Simulation summary

At the MS2 level, NbSi2C3 [P3m1, no. 156] (-3.6% biaxial strain in the (11-20) plane) shows a DOS within ~0.4 eV of EF of 0.260 states/eV per atom.